CdTa27WSi8N40 (P3m1) by r²SCAN → net magnetic moment μ 0.00 μB/atom
Cs₃VTe₄ (Pnma) by r²SCAN+rVV10 → net magnetic moment μ 0.00 μB/atom
Zr₂OsAl₃ (P6₃/mmc) by r²SCAN (remark: the magnetic order is undecided) → net magnetic moment μ 0.08 μB/atom
tantalum dioxyfluoride (TaO₂F) (P4/mbm) by r²SCAN → net magnetic moment μ 0.00 μB/atom
Ru₂TaGe (I4/mmm) by r²SCAN (remark: the magnetic order is undecided) → net magnetic moment μ 0.23 μB/atom
NaLi₂Sr₈Cu₂Si₄Cl₅ (P2/m) by r²SCAN+rVV10 → net magnetic moment μ 0.00 μB/atom
ScGa3N4 (Cm) by r²SCAN → net magnetic moment μ 0.00 μB/atom
Ba2Pt3Ag8Cd6 (R-3m) by r²SCAN → net magnetic moment μ 0.00 μB/atom
Mn2Fe9Hg3 (P4/mmm) by r²SCAN (remark: the magnetic order is undecided) → net magnetic moment μ 0.00 μB/atom
Ca₂Cu₆Pt₇AuO₂₄ (P1̄) by r²SCAN+U (remark: the magnetic order is undecided) → net magnetic moment μ 0.07 μB/atom
Ag₇NiAl₈Te₁₅I (P1) by r²SCAN → net magnetic moment μ 0.00 μB/atom
KZr₃N₄ (R3̄m) by r²SCAN → net magnetic moment μ 0.00 μB/atom
Ti₃Nb₂WO₁₄ (P2₁/m) by r²SCAN+rVV10 → net magnetic moment μ 0.00 μB/atom
VO(SO4) (Cc) by r²SCAN+U+rVV10 (remark: the magnetic order is undecided) → net magnetic moment μ 0.14 μB/atom
BeZnSi2As4 (P2221) by r²SCAN → net magnetic moment μ 0.00 μB/atom
PtAlTe (P2₁/c) by r²SCAN+rVV10 → net magnetic moment μ 0.00 μB/atom
CaBe₅ (P6/mmm) by GGA-PBEsol → net magnetic moment μ 0.00 μB/atom
SrTiSiO₅ (P2₁2₁2₁) by HSE → net magnetic moment μ 0.00 μB/atom
Mn15O16 (P4/mmm) by r²SCAN+U (remark: the magnetic order is undecided) → net magnetic moment μ 0.10 μB/atom
ScMo₄N₆ (P3̄1m) by r²SCAN → net magnetic moment μ 0.00 μB/atom
Sc₇Co₈Sn₇ (R3) by r²SCAN → net magnetic moment μ 0.00 μB/atom
Sc₉W₄O₂₆ (C2/m) by r²SCAN+U (remark: the magnetic order is undecided) → net magnetic moment μ 0.03 μB/atom
NaSi19C18H15 (P1) by r²SCAN → net magnetic moment μ 0.00 μB/atom
HgIn2GeN4 (I-42m) by r²SCAN+rVV10 → net magnetic moment μ 0.00 μB/atom
Y3Zr2Sn3 (P63/mcm) by r²SCAN → net magnetic moment μ 0.00 μB/atom
AgMo₂O₇ (P1̄) by r²SCAN+U → net magnetic moment μ 0.00 μB/atom
Ag₁₂GaIr₁₁S₂₄ (P3̄m1) by r²SCANh → net magnetic moment μ 0.00 μB/atom
Bi₂₆ThSe₁₉S₃ (R3) by vdW-DF-cx → net magnetic moment μ 0.00 μB/atom
CaLa₂Co₂Si₃O₁₂ (I4₁/acd) by r²SCAN+U (remark: the magnetic order is undecided) → net magnetic moment μ 0.00 μB/atom
Ba7LaIn4Ta4O24 (P-42m) by r²SCAN → net magnetic moment μ 0.00 μB/atom
W4Mo3As14Te14 (P3) by optB86b-vdW → net magnetic moment μ 0.00 μB/atom
ZnGe₂I₆ (P3̄m1) by r²SCAN+rVV10 → net magnetic moment μ 0.00 μB/atom